Calculated properties

Within ωB97M-V//r²SCAN+rVV10, the ligand transfer F* + AlH(CH3)2 → H* + AlF(CH3)2, which hands H to a top Ga atom (originally bonded to 5 F) on GaF3(01-12) surface at its five-coordinated site (2.01 nm² cell) (remark: r2SCAN+rVV10 missed its lab check on barriers; a barrierless path may exist; a higher saddle may lie on the way; a lower path may exist; the saddle covers only a later part of the step; the saddle covers only part of the step; the saddle may be that of another motion) is found to have an E_a,rev (from the adsorbed products) of 0.43 eV.
A surface In atom (bonded to 3 P, and to 2 F of the adsorbate; 2.4 Å below the adsorbate-free surface's top heavy atom) beside reacted ClF3 (split into Cl (on In and P), 2 × F (on In) and F (on P)) on clean InP(110) (coverage 0.68 per nm²) was studied in r²SCAN+rVV10 (remark: other products may be lower), where its shortest In-P bond distance equals 2.54 Å, its largest bond length d(In–P) equals 2.57 Å, its shortest In–F_ads bond distance equals 2.15 Å and its longest surface–adsorbate In–F bond equals 2.20 Å.
Within detailed balance with unit sticking on r²SCAN+rVV10//rev-vdW-DF2, Al(CH3CH(CH2)CH3)2(dmap) adsorbed on Al-terminated Ni2Al3(10-11) (dmap: 1-dimethylamino-2-propoxide) (remark: the same calculation in rev-vdW-DF2 missed its lab check on binding energies) is found to have a log10 k_des (s⁻¹) at 200 °C of -1.9, a log10 k_des (s⁻¹) at 300 °C of 1.8 and a log10 k_des (s⁻¹) at 400 °C of 4.4.
The band of the skeletal bend at N bonded to two C and Hf (mixed with the skeletal bend at Hf bonded to three N and Si; the 2nd highest in wavenumber of 3 such; one mode per cell) at the reacting site after the step Si-H* + Hf(NEt2)4 → Si-Hf(NEt2)3* + HNEt2 on (2×1)-reconstructed Si(100) surface with each dimer atom capped by a single H (1.2 nm² cell) was studied in GGA-PBEsol (remark: not checked against measurements; the product may have lower forms; rough, from few k-points), where its infrared band strength per cell, summed over the two in-plane axes equals 34 km/mol.
A Li interstitial defect paired with a S substitutional on O in α-quartz O2Si (net spin 0 μB at charge +1 and 1 μB at charge 0) was studied in HSE (remark: a lower electronic state was found; one charge is never the lowest (negative U); the pair isn't bound at some charges; one vibration describes it poorly; from an extrapolated curve; such barriers missed their lab check, and real ones can be far lower), where its classical electron capture barrier at charge +1 from the configuration coordinate diagram equals 0.82 eV, its electron capture barrier from Marcus theory (initial charge state +1) equals 0.56 eV and its hole capture barrier from Marcus theory (initial charge state 0) equals 0.56 eV.
Within B3LYP-D4/C-PCM, the fourth intermediate in the aqueous cleavage of the Si-O bond of SiF3-OAl(OH)3⁻ (a cluster model of a silicate of Al) by water (helped by H3PO4) (3 further explicit waters, etchant at 1 mol/L, associative path; at this point: adduct) is found to have a Si–O_LG distance (LG: leaving group) of 1.810 Å.
the splitting of the silicon–hydrogen bond of SiH(GeH3)(OH)–H (a cluster mimicking SiGe) by HF dissolved in water (3 further explicit waters, etchant at 1 mol/L, associative path) was studied in PBE0-D3(BJ)/SMD//B3LYP-D4 (remark: this method missed its lab check; the change with temperature is unreliable), where its log10(k_Eyring/s⁻¹) per bond at 80 °C with 1 mol/L etchant equals 2.5.
Within r²SCAN+rVV10, the reaction Si-N + HBr → Si-Br + H-N of one molecule with one Si-N bond in Si4O5N2 in non-crystalline form (at one 1.73 Å bond picked as typical, with the attacked Si bonded to 3 O and 1 N, and the leaving N to 3 Si at angles of 111° and 117° to the bond) (remark: barely checked against measurements; a learned potential made the glass; probably about 0.2 eV too low, to judge by coupled cluster on molecules; the highest of 2 saddles; the attacked bond doesn't fully break) is found to have a relative TS energy ΔE_TS (w.r.t. the gas-phase reactant and guest-free glass) of 1.97 eV and an activation energy relative to the molecule's lowest-energy state next to the bond of 2.40 eV.
A surface Ni atom (bonded to 6 Al and 4 Ni, and to W of the adsorbate; 0.2 Å below the adsorbate-free surface's top heavy atom) beside intact adsorbed WOCl4 on clean NiAl(110) (coverage 1.08 per nm²) was studied in r²SCAN on r²SCAN+rVV10 geometries (remark: partly dissociated, with a bond stretched by over 18%), where its initial-state Bader charge of Ni (no core hole) equals -1.93 e and its Bader charge of Ni with the core hole (hole charge included) equals -1.21 e.
the aqueous-phase hydrolysis of the Zn-Se linkage by water in the Zn(OH)(H2O)2-SeH cluster representing ZnSe (3 further explicit waters, in pure water, hydrolysis) was studied in ωB97M-V/C-PCM//B3LYP-D4 (remark: this method missed its lab check; includes the metal's uptake of water; the metal may hold too few waters), where its Gibbs free energy of the reactant complex relative to the separated reactants at 25 °C equals -22.8 kJ/mol, its Gibbs energy of activation Δ‡G from separated reactants (zinc–selenium bond cleavage, T = 25 °C) equals 37.6 kJ/mol and its Gibbs free energy of the product complex relative to the separated reactants at 25 °C equals 34.4 kJ/mol.
Within GGA-PBEsol, diffusion of the pair of substitutional Cr and a vacancy on Al sites in bulk CsCl-type IrAl (remark: not checked against measurements) is found to have a migration energy of 3.59 eV.
An ordered monolayer of the thiol C11H25NS (R-SH → RS* + H*, R = 11-aminoundecyl, H* on a surface anion) on clean rutile TiO2 (110) surface (5.23 molecules per nm², 2 per cell) was studied in r²SCAN+rVV10 on rev-vdW-DF2 geometries (remark: not checked against measurements; sensitive to the slab's thickness; not every molecule is bonded to the surface; protons moved, so the layer isn't quite the equation's product), where its reaction energy per molecule relative to the uncoated surface and gas-phase molecules (negative = favorable) equals -1.68 eV.
the aqueous cleavage of the Zn-O bond of Zn(OH)(H2O)2-OGa(OH)2(H2O) (a cluster model of an oxide of In, Ga, Zn or Sn, such as IGZO or ITO) by H3PO4 (3 further explicit waters, etchant at 1 mol/L, a path on which the metal first binds the new group) was studied in B3LYP-D4/C-PCM (remark: this method missed its lab check; the metal has fewer neighbors than in many solids, so may react far more easily than its film; the metal may hold too few waters; ωB97M-V's barriers on metals are below measured ones; forms with a further bridge, which can be much lower, were left out), where its ΔG at 25 °C from the lower to the upper of the two points defining the ωB97M-V barrier equals 18.9 kJ/mol.
One impact of a neutral 50 eV Ar atom on β-Si3N4(0001) surface with 6.0 OH/nm² and 6.0 NH/nm² (incident along the normal, on a line that passes 1.51 Å from H 1.1 Å above the top and 0.44 Å from H 0.5 Å above the top, slab at 0 K, depths below the host's highest atom, negative above it) was studied in r²SCAN molecular dynamics (remark: one trajectory, not a mean), where its kinetic energy of the substrate at t = 34.1 fs equals 10.28 eV, its kinetic energy of the substrate at t = 68 fs equals 10.32 eV, its kinetic energy of the substrate at t = 101.6 fs equals 14.31 eV, its kinetic energy of the substrate at t = 138.4 fs equals 12.48 eV, its kinetic energy of the substrate at t = 161.6 fs equals 10.06 eV and its kinetic energy of the substrate at t = 201.9 fs equals 10.08 eV.
Within PBEsol ΔSCF on r²SCAN+rVV10 geometries, a surface Al atom (bonded to 3 N, and to Cl of the adsorbate; 1.5 Å below the adsorbate-free surface's top heavy atom) beside reacted BCl3 (split into BCl2F (with F from the slab, with no bond to the surface) and Cl (on Al)) on AlN(10-10), with one F on each top Al and one H on each top N (coverage 1.08 per nm²) (remark: its lab check passed, but had no case like this; other products may be lower) is found to have an Al 2p3/2 binding energy shift relative to the substrate peak of 0.29 eV.
Solute Rh atoms in SiTi [#62] (rich limits set by the pure elements or spontaneous vacancies, ignoring other compounds) was studied in r²SCAN (remark: this method missed its lab check), where its activation energy for Ti-vacancy-mediated diffusion at equilibrium under Ti-rich conditions, referenced to the most stable site equals 8.29 eV and its equilibrium activation energy for diffusion by the Ti vacancy mechanism, relative to its most stable site (Si-rich limit) equals 4.60 eV.
Within DD-PBE0 on r²SCAN geometries, an added rhodium atom in amorphous SiO2 with OH/Si = 1/6 (mean over cells' lowest sites) (remark: not checked against measurements; the glass is a bond-switching model) is found to have a transition level ε(3+/2+) measured from the VBM of 0.69 eV, a transition level ε(2+/+) measured from the VBM of 3.72 eV, a transition level ε(+/0) measured from the VBM of 6.69 eV and a transition level ε(0/−) measured from the VBM of 7.95 eV.
Within RPBE//rev-vdW-DF2, atomic Al adsorbed on Al/Co-terminated CoAl(110) precovered with 5.5 P per nm² (0.91 nm² cell) (remark: the same calculation in rev-vdW-DF2 missed its lab check on clean surfaces) is found to have a formation energy relative to Al(s) of -0.37 eV and a change in E_ads with respect to the pristine surface (positive = less strongly bound) of -0.02 eV.
Within HSE, a substitutional Hg impurity in diamond (C) (charge 0, spin 1, about C2v symmetry, nucleus: Hg with 4 C at 1.91 to 1.96 Å, part of the defect, 1.96 Å from the atom with the most spin) (remark: the isotropic part lacks core polarization) is found to have an isotropic hyperfine constant a_iso of mercury-199 of -965 MHz and an anisotropic ¹⁹⁹Hg hyperfine constant b (A∥ = a + 2b) of -168 MHz.
An O atom (bonded to 3 In and 1 Zn; 2.87 Å from the defect) at an O vacancy with one H 2.4 Å away (charge -1; as H on metal; the missing O was bonded to 2 In, 1 Ga and 1 Zn; the metals nearest to the vacant site are In at 1.5 Å, In at 1.8 Å, Zn at 2.6 Å, Ga at 2.9 Å and Zn at 3.7 Å) in amorphous multicomponent oxide with In, Ga and Zn cations in a mole ratio of 5:1:3 was studied in LAK on r²SCAN geometries (remark: such values missed their lab check; a learned potential made the glass; it may ionize in a larger cell; metals trap two of the electrons, and in HSE06 such forms are almost never as stable as charge +1), where its ¹⁷O NMR quadrupolar coupling parameter C_Q equals -2.21 MHz.
WCl6 on N(CH3)2-precovered (3.2 nm⁻²) Si-terminated tetragonal WSi2(112) (1.24 nm² cell) was studied in RPBE//rev-vdW-DF2 (remark: the same calculation in rev-vdW-DF2 missed its lab check on clean surfaces; it may split as it lands), where its energy of adsorption (negative = exothermic) equals -0.16 eV.
A surface Al atom (bonded to 5 O, and to S of the adsorbate; 2.0 Å below the adsorbate-free surface's top heavy atom) beside intact adsorbed HexSH on amorphous Al2O3 surface at a coverage of 7.2 OH per nm² (coverage 0.45 per nm²) was studied in PBEsol ΔSCF on r²SCAN+rVV10 geometries (remark: its lab check passed, but had no case like this; one small patch, and a learned potential made the glass; the surface is metastable, as it has a lower form; its calibration, in a metal, may not carry over), where its BE(Al 2p3/2) relative to E_vac of the surface prior to adsorption (single-line experimental calibration) equals 79.46 eV.
Within HSE06 at r²SCAN's lattice, a Ga substitutional on Mg paired with a B substitutional on Mg in MgO [#225] (charge 0, Cs symmetry, local vibrational mode: the 2nd highest of 3) (remark: its lab check passed, but had no case like this) is found to have a harmonic vibrational wavenumber of 1103 cm⁻¹.
SiH3CH3(ads) → CH3(ads) + SiH3(ads) on Si-terminated TiSi2(111) (C54 phase) precovered with 5.9×10¹⁴ I atoms/cm² (1.36 nm² cell) was studied in optB88-vdW//rev-vdW-DF2 (remark: not checked against measurements; the surface itself rearranges; the layer has a lower arrangement that the search missed), where its energy of reaction with all species adsorbed separately equals 0.29 eV.
An In atom (bonded to 5 O; 2.80 Å from the defect) at an O vacancy holding one H (charge +1; as H on metal; the missing O was bonded to 1 In and 2 Zn; nearest metals Zn at 1.9 Å, Zn at 1.9 Å, In at 2.8 Å, Ga at 3.2 Å and Ga at 3.4 Å) in amorphous multicomponent oxide with In, Ga and Zn cations in a mole ratio of 1:1:2 was studied in r²SCAN (remark: not checked against measurements; a learned potential made the glass; without the cell's charged background, about 0.2 eV higher per unit of positive charge; with the core hole its sign may differ), where its initial-state ΔBE(In 1s) vs. the In mean in the defect-free film equals 0.36 eV and its initial-state ΔBE(In 1s) vs. the same atom without the defect equals 0.27 eV.
Within LAK with a full core hole on r²SCAN geometries, an O atom (neighbours Ga at 1.95 Å (which has 5 O), In at 2.07 Å (5 O), In at 2.07 Å (6 O)) in amorphous InGaZnO4 of low density (5.24 g/cm³) (defect-free, quenched sample 6, 1 eV broadening, energy scale calibrated to ZnO's measured peak) (remark: such values missed their lab check; a learned potential made the glass) is found to have an oxygen K-edge XAS onset (0.25 Mb cross-section threshold) of 531.37 eV, an O K-edge XAS centroid (528–548 eV) of 538.41 eV, a 1st peak energy in O K-XANES (of 2 peaks) of 533.3 eV and an E_peak (O K-edge XAS, 2nd of 2 peaks) of 540.2 eV.
Within HSE06 on r²SCAN geometries, an O atom (neighbours Ga at 1.82 Å (which has 4 O), Ga at 1.92 Å (5 O), Ga at 1.94 Å (4 O); 2.7 Å from the defect) at an O vacancy (charge 0; the missing O was bonded to 2 Ga and 1 Zn; nearest metals Zn at 1.5 Å, Ga at 1.6 Å, Ga at 1.8 Å, Ga at 3.1 Å and Ga at 3.3 Å) in amorphous ternary oxide containing gallium and zinc in a mole ratio of 2 to 1 (remark: such values missed their lab check; a learned potential made the glass) is found to have a ¹⁷O NMR quadrupolar coupling parameter C_Q of 4.87 MHz and a quadrupolar asymmetry parameter η_Q of 0.70.
a near-interface As dangling-bond trap with Al, Ga and In back bonds (one of each) for Al2O3 on As-terminated In0.5Ga0.5As(001) (1.0 Å into the In0.5Ga0.5As from interface 2, the lower As-terminated (001) face of In0.5Ga0.5As against Al2O3, total charge 0, reaction: As• + H2O → As-OH + H) was studied in r²SCAN (remark: one path at one site in one model; the released atom ends up bonded, not free; an end point may not be fully relaxed; the path dips below its start; not checked against measurements), where its energy change of the reaction (products minus reactants) equals 0.89 eV.
Within LAK on r²SCAN geometries, Be-substituted 4H-SiC (P63mc, dopant concentration 7.6×10²⁰ cm⁻³, 1.56% of Si positions) (periodic array of neutral dopants, site beside 4 C (hexagonal), at the undoped r2SCAN lattice, site symmetry 3m, no spin-orbit coupling) (remark: not checked against measurements; another form is close in energy, and other methods may prefer it; its carriers are neither clearly free nor bound) is found to have a total moment μ_tot per dopant of 1.17 μB, a local magnetic moment of Be of 0.05 μB and a spin moment on the atoms adjacent to Be of 0.40 μB.
Within r²SCAN ΔSCF on r²SCAN+rVV10 geometries, an F atom (in F3S, which has no bond to the surface; bonded to S; F-S 1.53 Å) of reacted SF6 (split into F3S (with no bond to the surface) and 3 × F (on Ga)) on clean GaAs(110) (coverage 0.74 per nm²) (remark: not checked against measurements; other products may be lower; less sure, as electrons probably drifted into a level that the hole pulls down; a charge-transfer final state, so the main line may lie higher) is found to have a F 1s XPS chemical shift referenced to the F atom bonded to S in the free SF6 molecule of -1.47 eV and a F 1s core-level shift minus its initial-state part, relative to F bonded to S in gas-phase SF6 of -2.80 eV.
Within HSE, H_i near the SiO2/Al0.25Ga0.75N interfaces (polar faces of Al0.25Ga0.75N) (2.6 Å into the Al0.25Ga0.75N from interface 2, the N face, (000-1), of Al0.25Ga0.75N against SiO2, bonded to 1 N at charge +1, bonded to 3 Al at charge -1) (remark: one site in one model; shallow levels aren't counted; its depth differs with its charge) is found to have a q(E_F = E_VBM), Al0.25Ga0.75N of 1 e and a thermodynamically stable charge state at E_F = E_CBM in Al0.25Ga0.75N of -1 e.
Within HSE, a Mg substitutional on Zr paired with a C substitutional on O in monoclinic O2Zr (charge +1, spin 1/2, on the O site with 3 Zr at a mean 2.09 Å, about C1 symmetry, nucleus: O with 1 C at 1.40 Å and 2 Zr at 2.12 to 2.17 Å, 1.4 Å from the atom with the most spin) (remark: this charge is never the stable one) is found to have an isotropic hyperfine parameter a for ¹⁷O of -7.36 MHz, a ¹⁷O dipolar hyperfine coupling T (A∥ = a_iso + 2T) of -14.5 MHz, a ¹⁷O quadrupole coupling constant of -6.27 MHz, an electric field gradient asymmetry parameter of 0.53, a Voronoi spin population of the atom of 0.089 electrons and a net s-electron spin within the atom's projector augmented-wave sphere of 0.001 electrons.